Calculated properties

gas-phase fragmentation reaction [Sn(NCO)4]⁺ → [NCO]⁺ + Sn(NCO)3
functional: ωB97M-V//ωB97X-D3(BJ)
remark: not checked against measurements
ΔE of dissociation at 0 K: 4.38 eV

RuH2(CO)⁺(g) dissociating from its rearranged geometry to RuH(CO)⁺(g) and H(g)
functional: ωB97M-V//ωB97X-D3(BJ)
remark: not checked against measurements; a ground state's spin is unsure
ΔE of dissociation at 0 K: 2.79 eV

the gas-phase dissociation Te(NH2)(NEtMe)⁺ → Te(NH2)⁺ + NEtMe
functional: ωB97M-V//ωB97X-D3(BJ)
remark: not checked against measurements; a ground state's spin is unsure; the ion is at best metastable
ΔE of dissociation at 0 K: 2.80 eV

loss of Cl⁺ from gas-phase PCl4⁺ leaving neutral PCl3
functional: ωB97M-V//ωB97X-D3(BJ)
remark: not checked against measurements
ΔE of dissociation at 0 K: 7.05 eV

gas-phase dissociation AcOMe⁻ (in loosely held pieces) → CH3OC(O)CH2 + H⁻, parent molecule: methyl acetate
functional: ωB97M-V//ωB97X-D3(BJ)
remark: not checked against measurements; the ion is at best metastable
ΔE of dissociation at 0 K: 3.05 eV

gas-phase dissociation SiF(NHMe)⁺ → Si(NHMe)⁺ + F
functional: ωB97M-V//ωB97X-D3(BJ)
remark: not checked against measurements
ΔE of dissociation at 0 K: 3.71 eV

the gas-phase dissociation AsOCl⁻ → AsCl + O⁻
functional: ωB97M-V//ωB97X-D3(BJ)
remark: not checked against measurements
ΔE of dissociation at 0 K: 5.36 eV

CO neutral loss (Ir(SiH3)(CO)2⁻ → Ir(SiH3)(CO)⁻, gas phase)
functional: ωB97M-V//ωB97X-D3(BJ)
remark: not checked against measurements; includes a large, rough spin-orbit shift
ΔE of dissociation at 0 K: 1.59 eV

the gas-phase dissociation NO2⁻ → NO⁻ + O
functional: ωB97M-V//ωB97X-D3(BJ)
remark: not checked against measurements
ΔE of dissociation at 0 K: 5.26 eV

gas-phase dissociation SnCl3(NEtMe)⁻ → SnCl2(NEtMe)⁻ + Cl
functional: ωB97M-V//ωB97X-D3(BJ)
remark: not checked against measurements
ΔE of dissociation at 0 K: 2.16 eV

gas-phase dissociation SeH(tBu)⁻ (in loosely held pieces) → Se(tBu) + H⁻
functional: ωB97M-V//ωB97X-D3(BJ)
remark: not checked against measurements; the ion is at best metastable
ΔE of dissociation at 0 K: 2.28 eV

gas-phase dissociation GeEtCl3⁻ → GeEtCl2⁻ + Cl
functional: ωB97M-V//ωB97X-D3(BJ)
remark: not checked against measurements
ΔE of dissociation at 0 K: 2.39 eV

gas-phase fragmentation CF3CH2CHF2⁺ → CHF2CHCF3⁺ + H with rearrangement of the fragment ion, parent molecule: 1,1,1,3,3-pentafluoropropane
functional: ωB97M-V//ωB97X-D3(BJ)
remark: not checked against measurements; the ion is at best metastable
ΔE of dissociation at 0 K: 1.46 eV

CrF4⁻ formation by gas-phase elimination of atomic F from CrF5⁻
functional: ωB97M-V//ωB97X-D3(BJ)
remark: not checked against measurements; far from the other functionals
ΔE of dissociation at 0 K: 3.28 eV

the gas-phase dissociation SeO⁺ → Se + O⁺
functional: ωB97M-V//ωB97X-D3(BJ)
remark: not checked against measurements
ΔE of dissociation at 0 K: 8.08 eV

the gas-phase dissociation SiEt(OMe)2⁻ → SiEt(OMe) + OCH3⁻
functional: ωB97M-V//ωB97X-D3(BJ)
remark: not checked against measurements
ΔE of dissociation at 0 K: 2.98 eV

gas-phase dissociation tBuI⁻ (in loosely held pieces) → CH3CICH3 + CH3⁻, parent molecule: tert-butyl iodide
functional: ωB97M-V//ωB97X-D3(BJ)
remark: not checked against measurements
ΔE of dissociation at 0 K: 4.58 eV

loss of O⁺ from gas-phase WOF4⁺ leaving neutral WF4
functional: ωB97M-V//ωB97X-D3(BJ)
remark: not checked against measurements
ΔE of dissociation at 0 K: 7.82 eV

F⁺ formation from AlF⁺ by Al loss in the gas phase
functional: ωB97M-V//ωB97X-D3(BJ)
remark: not checked against measurements
ΔE of dissociation at 0 K: 14.69 eV

reaction Bi(SH)3⁺(g) → Bi(SH)2⁺(g) + SH(g)
functional: ωB97M-V//ωB97X-D3(BJ)
remark: not checked against measurements
ΔE of dissociation at 0 K: 1.06 eV

gas-phase dissociation 2-C4F8⁻ → CF3CFCF + CF3⁻, parent molecule: (E)-octafluoro-2-butene
functional: ωB97M-V//ωB97X-D3(BJ)
remark: not checked against measurements; the ion is twisted about the double bond
ΔE of dissociation at 0 K: 3.54 eV

gas-phase dissociation MoO2Cl(NEt2)⁺ → MoO2Cl⁺ + NEt2
functional: ωB97M-V//ωB97X-D3(BJ)
remark: not checked against measurements; the ion is at best metastable
ΔE of dissociation at 0 K: 4.18 eV

the gas-phase dissociation HfOI⁻ → HfO + I⁻
functional: ωB97M-V//ωB97X-D3(BJ)
remark: not checked against measurements
ΔE of dissociation at 0 K: 1.76 eV

gas-phase dissociation Al(acac)2⁻ → Al(acac)⁻ + acac, acac: acetylacetonato
functional: ωB97M-V//ωB97X-D3(BJ)
remark: not checked against measurements; a ground state's spin is unsure; spin-contaminated
ΔE of dissociation at 0 K: 5.12 eV